{"compound": "sapphire (Al2O3)", "system": "Ge(Al)-V(O) associate, net spin 0 μB at charge +1 and 1 μB at charge 0", "method": "r2SCAN", "remark": "such values missed their lab check", "full width at half maximum of the emission band at 0 K for electron capture at charge +1 [eV]": 0.74, "full width at half maximum of the emission band at 0 K for hole capture at charge 0 [eV]": 0.71}
{"compound": "cubic CdSe", "space_group": "#216", "system": "cleavage on the (110) plane, cut between atomic planes 2.17 Å apart, with Cd and Se outermost on both sides", "method": "HSE06 on r2SCAN geometries", "remark": "not checked against measurements", "relaxed work of separation W_sep in the 1×1 surface cell (both surfaces combined) [J m-2]": 0.636}